{"compound": "CuAl4", "space_group": "I4/m, No. 87", "method": "r2SCAN", "C11 [GPa]": 179, "C12 [GPa]": 51.1, "C13 [GPa]": 77.7, "C33 [GPa]": 157, "C44 [GPa]": 42.7, "C66 [GPa]": 47.1}
{"compound": "CsHoZnSe3", "space_group": "Cmcm, No. 63", "method": "r2SCAN+rVV10", "average partial charge on cesium by Bader partitioning [e]": 0.81, "average partial charge on holmium by Bader partitioning [e]": 1.90, "average partial charge on zinc by Bader partitioning [e]": 0.73, "average partial charge on selenium by Bader partitioning [e]": -1.15}
{"compound": "AgSn5Te6", "space_group": "C2/m, No. 12", "method": "r2SCAN+rVV10", "DOS(E_F) [per eV per atom]": 0.42}
{"compound": "Ru2HfIn", "space_group": "Fm-3m, No. 225", "method": "r2SCAN", "enthalpy of formation [eV atom⁻¹]": -0.5}
{"compound": "Fe3TiO6", "space_group": "P1, No. 1", "method": "HSE06", "maximum absolute site-projected moment within Fe spheres [μ_B]": 3.95}
{"compound": "KPb2ScCl8", "space_group": "P2/m", "method": "r2SCAN+rVV10", "effective mass m_n* for electrons 4° away from the a axis [m_e]": 0.99, "electron effective mass m_e* at 4° from the (001) normal [m_e]": 1.2, "effective electron mass in the b direction [m_e]": 2.6}
{"compound": "Ca2Ni3RhSb4", "space_group": "P-4m2, No. 115", "method": "r2SCAN", "unscreened free-carrier plasma energy ħω_p [eV]": 3.95, "lowest unscreened intraband plasma energy over electric-field directions [eV]": 2.81, "energy of the lowest plasmon mode [eV]": 14.97, "−Re(ε)/Im(ε) at a wavelength of 633 nm": 0.30, "solar absorptance at zero transmittance [%]": 43, "luminous transmittance of a 10 nm thick film [%]": 42}
{"compound": "Co3Ni3Pt", "space_group": "P63/m, No. 176", "method": "r2SCAN", "absolute value of the spin moment μ_S at the Co site (SOC included) [μ_B]": 2.06, "absolute value of the spin moment μ_S at the Ni site (SOC included) [μ_B]": 0.82, "absolute value of the spin moment μ_S at the Pt site (SOC included) [μ_B]": 0.41, "total spin moment M_spin with spin–orbit coupling (SOC) [μB per formula unit]": 8.43}
{"compound": "CoPtIrO6", "space_group": "P-31c, No. 163", "method": "r2SCAN+U", "enthalpy of formation [eV atom⁻¹]": -0.8}
{"compound": "FeRh7", "space_group": "Fm-3m, No. 225", "method": "r2SCAN", "magnetic moment [Bohr magnetons per atom]": 0.0}
{"compound": "Ag2AlSbSe4", "space_group": "P1", "method": "r2SCAN+rVV10", "n(Ag 4d) per atom summed over filled states": 9.8, "occupied Ag 4d band centre relative to the VBM [eV]": -3.50, "n(Al 3p) per atom summed over filled states": 1.7, "n(Sb 5s) per atom summed over filled states": 1.9, "occupied Sb 5s band centre relative to the VBM [eV]": -8.71, "n(Sb 5p) per atom summed over filled states": 2.5}
{"compound": "VW5Al2", "space_group": "P-4m2", "method": "r2SCAN", "reflectance at 450 nm [%]": 55, "reflectance at 550 nm [%]": 57, "reflectance at 633 nm [%]": 56, "reflectance at 650 nm [%]": 57}
{"compound": "Mg2Pd2AgZn5", "space_group": "P4/mbm", "method": "r2SCAN", "average partial charge on magnesium by Bader partitioning [e]": 1.58, "average partial charge on palladium by Bader partitioning [e]": -1.33, "average partial charge on silver by Bader partitioning [e]": -0.34, "average partial charge on zinc by Bader partitioning [e]": -0.03}
{"compound": "Ag2InAl2", "space_group": "P4/mbm, No. 127", "method": "r2SCAN", "Re(ε) at 633 nm": -31, "imaginary part of the relative permittivity at 633 nm": 31}
{"compound": "LaCuSi", "space_group": "Immm", "method": "r2SCAN", "average partial charge on lanthanum by Bader partitioning [e]": 1.52, "average partial charge on copper by Bader partitioning [e]": -0.60, "average partial charge on silicon by Bader partitioning [e]": -0.93}
{"compound": "Ti2TaZnC", "space_group": "P4/mmm, No. 123", "method": "r2SCAN", "n(Ti 3d) per atom summed over filled states": 2.9, "E_F-referenced center of mass of the occupied Ti 3d partial DOS [eV]": -2.11, "n(Ta 5d) per atom summed over filled states": 4.2, "E_F-referenced center of mass of the occupied Ta 5d partial DOS [eV]": -2.60, "n(Zn 3d) per atom summed over filled states": 9.9, "E_F-referenced center of mass of the occupied Zn 3d partial DOS [eV]": -7.10}
{"compound": "BaIr4Ga6", "space_group": "P-6m2, No. 187", "method": "r2SCAN", "Fermi-level DOS projected onto Ba 5d orbitals (per eV per Ba atom)": 0.32, "Fermi-level DOS projected onto Ir 5d orbitals (per eV per Ir atom)": 0.45, "Fermi-level DOS projected onto Ga 4s orbitals (per eV per Ga atom)": 0.051, "Fermi-level DOS projected onto Ga 4p orbitals (per eV per Ga atom)": 0.29}
{"compound": "AgSn2Bi", "space_group": "Cmcm, No. 63", "method": "r2SCAN+rVV10", "crystal density [g/cm³]": 9.04}
{"compound": "Mg2IrSn2", "space_group": "C2/m, No. 12", "method": "r2SCAN", "n(Ir 5d) per atom summed over filled states": 8.5, "E_F-referenced center of mass of the occupied Ir 5d partial DOS [eV]": -2.63, "n(Sn 5s) per atom summed over filled states": 1.6, "E_F-referenced center of mass of the occupied Sn 5s partial DOS [eV]": -7.64, "n(Sn 5p) per atom summed over filled states": 3.2, "E_F-referenced center of mass of the occupied Sn 5p partial DOS [eV]": -3.12}
{"compound": "AuCl2", "space_group": "P-1, No. 2", "method": "r2SCAN+rVV10", "C24 [GPa]": 1.8, "C25 [GPa]": -0.9, "C26 [GPa]": -0.2, "C34 [GPa]": -3.3, "C35 [GPa]": -6.0, "C36 [GPa]": 1.5}
{"compound": "YbMoO4Cl", "space_group": "P-1, No. 2", "method": "r2SCAN", "C45 [GPa]": 6.2, "C46 [GPa]": 2.4, "C56 [GPa]": -7.9}
{"compound": "BaCmSi4N7", "space_group": "P63mc, No. 186", "method": "r2SCAN", "VB1–VB2 splitting in the spin channel of the VBM [eV]": 0.00}
{"compound": "CuAmSe2", "space_group": "P3m1", "method": "r2SCAN", "enthalpy of formation [eV atom⁻¹]": -1.2}
{"compound": "RbNpSbO6", "space_group": "Imma, No. 74", "method": "HSE06", "calculated E_gap [eV]": 3.0}